| formula | symmetry | method | volume [Å³ per atom] |
|---|---|---|---|
| Tl2MgF4 | I4/mmm | rev-vdW-DF2 | 16.6 |
| Li2Ca2Sc3Ni4Zn3Sb7 | I-4m2 | DFT-HSE06 | 20.4 |
| CsCl-type CaPd | Pm-3m | DFT-r2SCAN | 21.5 |
| Rh3SbS6 | R3 | DFT-r2SCAN | 18.2 |